MoO2Cl2(g) + 3 HCOOH(g) → Mo(s) + 3 CO2(g) + 2 HCl(g) + 2 H2O(g)
functional: ωB97M-V with measured sublimation enthalpies
remark: this method missed its lab check
ΔH_rxn(298 K): -1.44 eV

aqueous cleavage of the Ga-N bond of Ga(OH)2(H2O)-NHGa(OH)2(H2O) (a cluster model of GaN) by oxalic acid, with 3 extra explicit water molecules and 1 M etchant, route where the new group first attaches to the metal
functional: PBE0-D3(BJ)/SMD//B3LYP-D4
remark: this method missed its lab check; includes the metal's uptake of water; the metal may hold too few waters; forms with a further bridge, which can be much lower, were left out
Gibbs energy change ΔG for forming the prereaction complex from the separated reactants at 25 °C: -19.8 kJ/mol
ΔG for forming the first intermediate, with the bond unbroken and a new non-water ligand on the metal, from the separate reactants at 25 °C: -26.6 kJ/mol
G(TS2) − ΣG(isolated reactants) for the Ga–O bond-forming step at 25 °C: -15.7 kJ/mol
free energy of intermediate 2, with the bond unbroken and a new non-aqua ligand on the metal centre, relative to the isolated reactants at 25 °C: -68.2 kJ/mol
Gibbs free energy of the product complex relative to the separated reactants at 25 °C: -88.9 kJ/mol

borophosphosilicate glass (Si28B6P4O75, B:P:Si = 3:2:14), reaction P-O + NH3 → P-NH2 + H-O of one molecule with one P-O bond, attack on P in one PO4 unit, breaking a representative 1.56 Å bond to the O that bridges 1 P and 1 Si at 151°
functional: transition-state theory on r2SCAN+rVV10
remark: not checked against measurements; the glass is a bond-switching model; the highest of 2 saddles; the H passes by way of another atom; a higher saddle may lie on the way; no tunnelling or back reaction
log₁₀(k0/s⁻¹) at 25 °C, with the zero-point term absorbed into the prefactor k0: 11.9
common logarithm of the rate constant in s⁻¹ at T = 400 °C, given a molecule neighboring the bond: -3.2
log10 of the number of reactions per bond per second at 400 °C when equilibrated with the gas at 1 bar: -6.7
log₁₀(k0/s⁻¹) at 400 °C, with the zero-point term absorbed into the prefactor k0: 11.0
common logarithm of the rate constant in s⁻¹ at T = 900 °C, given a molecule neighboring the bond: 2.6
log10 of the number of reactions per bond per second at 900 °C when equilibrated with the gas at 1 bar: -1.6

hydrolytic cleavage by H3O⁺(aq) of the Si–O bond in Si(OSiH3)2(NH2)-OSiH3 (a molecular model of SiO_xN_y), 3 additional explicit water molecules, 1 M etchant, associative mechanism
functional: ωB97M-V/SMD//B3LYP-D4
remark: this method missed its lab check
ΔE_elec of the reactant complex vs. separated reactants: -62.5 kJ/mol
electronic energy of the Si–O bond-forming first transition state with respect to the separated reactants: -61.5 kJ/mol
electronic energy change from the separated reactants to the first intermediate (adduct): -76.2 kJ/mol
second-step (H transfer) transition-state electronic energy relative to the reactants at infinite separation: -61.4 kJ/mol
Eel(INT2, adduct) − Eel(separated reactants): -75.3 kJ/mol
relative electronic energy of TS3 (H transfer, separated reactants set to zero): -58.9 kJ/mol